{"compound": "scandium arsenide Sc3As2", "space_group": "Pnma", "method": "r²SCAN, with independent particles", "k (film, λ = 248 nm)": 2.08, "refractive index n of the film at 248 nm": 2.23}
{"compound": "SrMg2As2", "space_group": "P-3m1", "method": "r²SCAN+rVV10", "magnetization M [μB/atom]": 0.00}
{"compound": "Pd-Cu compound Pd4Cu3", "space_group": "C2/m", "method": "DFT (r2SCAN)", "heat of formation [eV per atom]": -0.08}
{"compound": "mercury beryllium telluride HgBeTe2", "space_group": "I-42d", "system": "temperature: 300, grain: 20, mass of: Hg, mass: 24.3", "method": "Boltzmann equation in r²SCAN, with Hg's mass set to 24.3", "wave-like tunneling fraction of the lattice thermal conductivity at 300 K from the Boltzmann transport equation in r2SCAN with the mass of one element altered [%]": 2.05, "relative weight of four-phonon processes in the scattering of heat-conducting phonons at 300 K after changing the mass of one atomic species (r2SCAN Boltzmann transport) [%]": 18.8, "mean free path Λ50 at which the normalized cumulative κ_lat reaches 0.5 (r²SCAN BTE, one element's mass modified, T = 300 K) [nm]": 69.6, "κph,a (300 K, r2SCAN BTE, modified mass for one atomic species) [W m-1 K-1]": 5.55, "b-axis lattice thermal conductivity at 300 K (BTE, r2SCAN) with the atomic mass of one element changed [W m-1 K-1]": 5.55, "lattice thermal conductivity along the c axis at 300 K (BTE, r2SCAN, one element's mass modified) [W m-1 K-1]": 4.88}
{"compound": "Sr2Ga3", "space_group": "Cmcm", "method": "DFT (r2SCAN)", "average volume per atom [Å3/atom]": 27.8}
{"compound": "calcium yttrium aluminum oxide Ca2Y2Al4O11", "space_group": "Cm", "method": "DFT (r2SCAN)", "phonon thermal conductivity κph in the direction where it is highest, from the Boltzmann equation with r2SCAN at 300 K [W m-1 K-1]": 3.16}
{"compound": "barium molybdenum oxide Ba3Mo2O9", "space_group": "R-3c", "system": "temperature: 900, bands: hse06, carriers: electrons, doping: 19", "method": "perturbation theory (r²SCAN)", "high-frequency dielectric constant ε∞ used in the AMSET calculation": 4.1}
{"compound": "NbSiAs", "space_group": "P4/nmm", "method": "DFT (PBEsol)", "electron-phonon-coupling-weighted log-average phonon energy [meV]": 20.1, "λ × mean-squared phonon energy [meV²]": 116}
{"compound": "magnesium zinc sulfide Mg4ZnS5", "space_group": "R3m", "method": "r²SCAN+rVV10", "modulus of rigidity [GPa]": 22, "E [GPa]": 60}
{"compound": "rubidium stannate", "space_group": "Cmcm", "method": "r²SCAN+rVV10", "heat of formation [eV per atom]": -1.82}
{"compound": "CdGeAsP", "space_group": "I212121", "system": "temperature: 300, mass of: Cd, mass: 200.6", "method": "Boltzmann equation in r²SCAN, with Cd's mass set to 200.6", "average lattice thermal conductivity at 300 K (BTE, r2SCAN) with the atomic mass of one element changed [W m-1 K-1]": 6.35, "lattice thermal conductivity along the most conductive direction at 300 K (BTE, r2SCAN, atomic mass of one element changed) [W m-1 K-1]": 6.63, "lattice thermal conductivity along the least conductive direction at 300 K (BTE, r2SCAN, one element's atomic mass modified) [W m-1 K-1]": 5.92, "κL,max/κL,min at 300 K (r²SCAN, BTE, mass of one element modified)": 1.12, "direction-averaged κL at 300 K without isotope scattering (r2SCAN phonon BTE, modified atomic mass for one element) [W m-1 K-1]": 6.51, "average frequency-normalised phonon broadening at 300 K from Boltzmann transport in r2SCAN with a modified mass for one element [%]": 0.91}
{"compound": "titanium aluminum hydride Ti3AlH3", "space_group": "Pm-3n", "method": "DFT (r2SCAN)", "remark": "the magnetic order is undecided", "magnetization M [μB/atom]": 0.19}
{"compound": "Y3Au4Zn2", "space_group": "Imm2", "method": "DFT (r2SCAN)", "heat of formation [eV per atom]": -0.79}
{"compound": "YGG garnet", "method": "an optimally tuned hybrid (PBE-based, with a spin-orbit correction)", "min. direct gap minus Eg (optimally tuned hybrid DFT) [eV]": 0.00}
{"compound": "barium strontium oxide Ba4SrO5", "space_group": "I4/m", "method": "DFT (r2SCAN)", "average volume per atom [Å3/atom]": 20.5}
{"compound": "magnesium cadmium selenide MgCdSe2", "space_group": "P-4m2", "system": "temperature: 300", "method": "Boltzmann equation in r²SCAN", "Tr(κL)/3 (r2SCAN, T = 300 K) [W m-1 K-1]": 7.59, "smallest eigenvalue of the κL tensor at 300 K (r2SCAN-BTE) [W m-1 K-1]": 6.66, "max-to-min anisotropy ratio of the phonon thermal conductivity at 300 K from r²SCAN BTE calculations": 1.21, "⟨Γ/ω⟩ (phonon BTE, r2SCAN, 300 K) [%]": 1.11, "off-diagonal share of the lattice thermal conductivity at 300 K from r2SCAN Boltzmann transport [%]": 0.78}